Computed values

| formula | symmetry | method | result |
|---|---|---|---|
| ZnPbSSe | R3m, #160 | PET-OMAD-S (machine-learned potential) | formation energy -0.48 eV/atom |
| Fe3CoPt4Ni4 | Pmm2, #25 | PET-OMat-S (machine-learned potential) | lowest optical phonon at the zone centre (negative if imaginary) 70.13 cm⁻¹ |